Calculated properties

LiGaI4 (lithium tetraiodogallate) (P21/c, monoclinic) by r2SCAN shifted to the HSE06 gap + spin-orbit coupling -> refractive index for 589 nm light polarised parallel to the b-axis 2.12, n (λ = 589 nm, E at 37° to c) 2.16, n (λ = 589 nm, E at 40° to a) 2.19